Computed values

## bare C54-TiSi2(001), Mo atom (bonded to 2 O and 2 Cl, and to 2 Si and Ti of the surface) of intact adsorbed MoO2Cl2, coverage 0.64 per nm²
r2SCAN on r2SCAN+rVV10 geometries results
remark: the thin slab distorts; the surface is metastable, as it has a lower form; partly dissociated, with a bond stretched by over 18%; at best metastable, as a reacted form is lower
net Bader charge of the molybdenum atom in the ground state: 0.95 e
Bader atomic charge q(Mo) in the core-hole final state, hole charge counted: 0.57 e
increase in the adsorbate's Bader electron population with the core hole (an overestimate of the charge transfer): 1.23

## (112) slab of tetragonal MoSi2 with one Zn atom substituted at the Mo site 3.1 Å below its Si-terminated surface
BEEF-vdW on rescaled rev-vdW-DF2 geometries results
remark: the same calculation in rev-vdW-DF2 missed its lab check on pure metals
substitution energy of Zn for Mo relative to bulk Zn and bulk Mo: 3.04 eV
segregation energy relative to the equivalent site 5.0 Å below the surface (negative if this site is favored): -0.43 eV

## Ru single atom + V_Se(top) in free-standing GaSe monolayer, relaxed adsorption geometry, approach from above
r2SCAN+rVV10 results
remark: this method missed its lab check
z coordinate relative to the sheet's mid-plane: 2.65 angstrom

## bare Ru(0001) versus β-Si3N4(0001) with 6.0 OH and 6.0 NH per nm², initial uptake of bis(ethylcyclopentadienyl)ruthenium after the inhibitor (dimethylamino)trimethylsilane (100 Pa; a full layer wherever it stays), precursor at 10 Pa
transition-state theory on r2SCAN+rVV10 (no better than guessing on published processes) results
remark: this method missed its lab check on sticking probabilities; first steps on ideal surfaces, not a film's selectivity; the slab has a lower form; this approach missed its lab check on selectivity; uptake on Ru(0001) is rough; uptake on hydroxylated Si3N4 may be too high
log10(rate on Ru(0001) / rate on hydroxylated Si3N4) at 150 °C: 33.8
log10(rate on Ru(0001) / rate on hydroxylated Si3N4) at 250 °C: 27.2
log10(rate on Ru(0001) / rate on hydroxylated Si3N4) at 350 °C: 22.6

## amorphous InGaZnO4 cooled from the melt at 270 K/ps, interstitial H (charge -1; with two electrons trapped on metals)
DFT-r2SCAN results
remark: not checked against measurements; a learned potential made the glass; without the cell's charged background, about 0.2 eV higher per unit of positive charge; with the core hole its sign may differ; some sites may ionize in a larger cell; some sites aren't minima in HSE06; most sites include a lasting rearrangement of the glass; most sites are probably less stable than at charge +1
initial-state O 1s ⟨EB(with defect) − EB(without defect)⟩ over the same non-OH O atoms within 4 Å of the defect (average of 32 sites): -0.05 eV
initial-state O 1s core-level shift (CLS) in binding energy, averaged over non-OH O within a 4 Å radius of the defect versus the same atoms in the pristine host, lowest among 32 defect sites: -0.31 eV
ΔBE(O 1s) (initial state, with defect minus without for the same atoms, mean over non-OH O at r ≤ 4 Å from the defect, max over 32 sites): 0.21 eV

## Ge–H bond rupture by F⁻(aq) in the Ge model cluster GeH(GeH3)F–H, 3 extra explicit H2O, [etchant] = 1 M, associative pathway
PBE0-D3(BJ)/SMD//B3LYP-D4 results
remark: this method missed its lab check; the change with temperature is unreliable; a lower path may exist; ωB97M-V's barriers for Ge and SiGe are far above those from measured etch rates
decadic logarithm of the Eyring–Polanyi rate per bond in s⁻¹ at 80 °C with etchant at 1 mol dm⁻³: -11.6

## Si0.5Ge0.5(100)-(2×1), with one H on each dimer atom, etch step (*Si)2(*SiH)GeF + HF(g) + H2O(g) → (*Si)(*SiH)GeF2 + *SiH + H2O(g) (HF breaking the Ge-Si back bond, with H2O as the proton's relay), at a site where one Ge atom starts bonded to F at 1.76, Si at 2.40, Si at 2.41, Si at 2.45 Å, 1.22 nm² cell
r2SCAN+rVV10 results
remark: not checked against measurements; one random arrangement of the alloy; other bonds change too
energy of reaction between the separated reactants and the separated products: -0.15 eV
reaction energy from the separated reactants to the adsorbed products, before desorption: -0.53 eV
E_des(product): 0.38 eV

## a 5-atom W cluster on TiN(111), with a full layer of O in the places of the next N, lowest form found, unreacted with the surface
DFT-PBEsol results
remark: the same calculation in r2SCAN+rVV10 missed its lab check; rests on an intact structure that is metastable against reacting with the surface; an idealized termination
reaction energy for dissociation into adsorbed fragments of 3 and 2 atoms: 3.92 eV

## TS1 for Si–N bond cleavage in Si(NHSiH3)F2–NHSiH3 (silicon nitride cluster model) by HF2⁻ in water, 3 further explicit waters, etchant at 1 mol/L, associative path; at this point: Si-F forms
B3LYP-D4/C-PCM results
length of the Si–N bond to the leaving group: 1.689 angstrom
imaginary frequency magnitude: 53 cm^-1
silicon–fluorine separation along the forming bond: 2.831 angstrom
angle θ between the incipient bond and the bond to the leaving group (LG): 73 degrees

## α-AlF3(01-12) (CN = 5 site), reaction AlBr3* → Al vacancy + AlBr3(g) at a top Al atom (originally bonded to 5 F), A = 1.92 nm² per surface cell
r2SCAN+rVV10 results
remark: not checked against measurements; a state may be metastable
energy required for desorption of the etch product: 2.82 eV

## amorphous phase of In-Ga-Zn-O with 1:3:2 cation stoichiometry, Ga atom (bonded to 4 O; 3.01 Å from the defect) at an O vacancy holding two H (charge 0; as two H on metals; the missing O was bonded to 2 Ga and 1 Zn; nearest metals Ga at 1.9 Å, Ga at 2.0 Å, Zn at 2.2 Å, Ga at 3.1 Å and Ga at 3.2 Å)
DFT-r2SCAN results
remark: not checked against measurements; a learned potential made the glass; with the core hole its sign may differ
Ga 1s binding energy shift in the initial-state approximation, relative to the Ga mean in the pristine film: -0.42 eV
initial-state ΔBE(Ga 1s) vs. the same atom without the defect: -0.08 eV

## Ge(111), with one Cl on each top Ge atom, etch step (*Ge)3GeCl + MeOH(g) → (*Ge)3Ge(OCH3) + HCl(g) (MeOH replacing Cl), 1.25 nm² cell
RPBE//r2SCAN+rVV10 results
remark: not checked against measurements
ΔE_ads prior to reaction (< 0 when bound): 0.11 eV
net energy change from isolated reactants to isolated products: 0.59 eV
reaction energy from separated reactants to adsorbed products: 0.77 eV
E_des of the gaseous product: -0.18 eV

## bare NiSi(010), in the setting Pnma, whose b is the shortest axis, C atom (bonded to H and 2 C; one of 2 alike) of intact adsorbed MgCp2, coverage 0.89 per nm²
r2SCAN ΔSCF on r2SCAN+rVV10 geometries results
remark: not checked against measurements; the thin slab distorts; the surface is metastable, as it has a lower form; partly dissociated, with a bond stretched by over 18%; at best metastable, as a reacted form is lower
core-level C 1s binding-energy shift (relative to C bonded to H, 2 C and Mg in gaseous MgCp2, after adding the adsorbate-free surface's work function): -0.85 eV
initial-state part of the C 1s shift (relative to C bonded to H, 2 C and Mg in gaseous MgCp2, after adding the adsorbate-free surface's work function): 1.57 eV
final-state (screening) part of the C 1s shift (relative to C bonded to H, 2 C and Mg in gaseous MgCp2, after adding the adsorbate-free surface's work function): -2.42 eV

## Si-N acid hydrolysis of Si(OSiH3)2(OH)-NHSiH3 (SiON cluster model) by H3O⁺(aq), 3 extra explicit H2O, [etchant] = 1 M, associative pathway
PBE0-D3(BJ)/SMD//B3LYP-D4 results
remark: this method missed its lab check
ΔGRC relative to isolated reactants (T = 25 °C): 25.9 kJ mol⁻¹
Gibbs free energy of the first transition state (Si-O bond formation) relative to the separated reactants at 25 °C: 53.6 kJ mol⁻¹
G_rel of the intermediate (adduct, 25 °C, separated reactants as reference): 32.8 kJ mol⁻¹
Gibbs free energy of TS2 (Si–N bond cleavage with H transfer) relative to the separated reactants at 25 °C: 46.2 kJ mol⁻¹
G(product complex) − G(separated reactants) at 25 °C: -28.5 kJ mol⁻¹

## CoSi2 (Fm-3m), (100) surface, outer planes as cut: Co/Si2/Co/Si2 at depths of 0.0/1.3/2.7/4.0 Å
r2SCAN+rVV10//rev-vdW-DF2 results
remark: not checked against measurements
workfunction: 3.93 eV
measured: CoSi2 (Fm-3m): work function = 4.4 eV

## regular Si-Si bond with added N near the interface of nitrided SiO2 on Si(001), 1.2 Å from interface 1 on the Si side
DFT-r2SCAN results
remark: one site in one model; not checked against measurements
energy released on binding a free N atom, with the defect in charge state 0 both before and after: 5.02 eV
energy gained on binding a free nitrogen atom when the Fermi level lies at the valence band maximum of silicon: 5.02 eV
N binding energy with respect to the isolated atom, Fermi energy at the centre of the Si band gap (positive if binding is favourable): 5.21 eV
dissociation energy to release a free N atom with the Fermi level at the CBM of Si (positive if bound): 5.59 eV

## amorphous In-Ga oxide (In:Ga = 1:1), In atom (neighbours O at 2.08, 2.13, 2.13, 2.17 and 2.26 Å; nearest metal Ga at 3.02 Å; 2.52 Å from the defect) at an O vacancy (charge +1; the missing O was bonded to 3 In and 1 Ga; nearest metals In at 2.1 Å, In at 2.2 Å, In at 2.5 Å, Ga at 3.2 Å and Ga at 3.2 Å)
HSE06 on r2SCAN geometries results
remark: a learned potential made the glass; this form is never the stable one in HSE06
s contribution to the local spin moment in the PAW sphere: 0.012 electrons
l = 1 projected spin population in the atom's PAW augmentation sphere: 0.005 electrons
d component of the site-projected spin magnetisation (PAW sphere): 0.004 electrons

## initially bare Al(110), after adsorbing 1.1 Br per nm², removal of one surface atom as AlBr(g), 0.90 nm² cell
rev-vdW-DF2//r2SCAN+rVV10 results
remark: not checked against measurements; an upper bound
ΔE_rem (minimum over sites found, any ligands supplied by the surface): 2.10 eV

## bilayer of α-In2Se3 (fourfold side down) on α-In2Se3 (fourfold side up) midway between AcBbA BcCaB and AcBbA CaAbC stacking, under 2 GPa of vertical compressive stress, atomic planes lettered upward, capitals mark anions
r2SCAN+rVV10 results
remark: not checked against measurements; a layer's own planes slip at some shifts, so it may keep its form only by symmetry
energy (enthalpy) relative to AcBbA BcCaB stacking: 42.89 meV per unit cell
interlayer separation measured between the facing planes of atoms: 2.960 angstrom

## aqueous-phase reaction of H3PO4 with SiH2(SiH3)-SiH3 (Si cluster model) that breaks the Si-Si bond, 3 more waters included explicitly, 1 mol dm⁻³ etchant, proceeds directly with no adduct
r2SCAN-D4/SMD//B3LYP-D4 results
remark: this method missed its lab check
Gibbs free energy of activation ΔG‡ at 25 °C for the greatest climb from the reactants or any previously reached minimum: 130.1 kJ mol⁻¹
decadic logarithm of the Eyring–Polanyi rate per bond in s⁻¹ at 25 °C with etchant at 1 mol dm⁻³: -10.0

## WOS2⁻(g) → WS2⁻(g) + O(g)
ωB97M-V//ωB97X-D3(BJ) results
remark: not checked against measurements
dissociation energy at 0 K: 7.59 eV

## surface product of Ru(tmm)(CO)3 + O-H* → O-Ru(CO)3(tmm·H)* on a-TiO2 with 4.1 OH sites per square nanometer, H2 adsorbed, slab cell with a surface area of 1.46 nm²
rev-vdW-DF2//r2SCAN+rVV10 results
remark: not checked against measurements; one patch of a glass that a learned potential made
non-dissociative adsorption energy (negative if bound): -0.04 eV

## gas-phase dissociative electron attachment e⁻ + FeCp(CO) → Fe(CO)⁻ + Cp
ωB97M-V//ωB97X-D3(BJ) results
remark: not checked against measurements; spin-contaminated
thermodynamic threshold (T = 0 K): 3.15 eV

## β-silicon nitride (P6_3/m, no. 176), Os-on-Si substitution, total magnetization (μB): 2 for q = -4, 1 for q = -5, metastable minimum for q = -4
HISS results
remark: one charge is never the lowest (negative U); an unsure charge correction
mass-weighted displacement ΔQ between charge states -4 and -5: 1.60 amu^½ Å
largest single-atom relaxation between charge states -4 and -5: 0.10 angstrom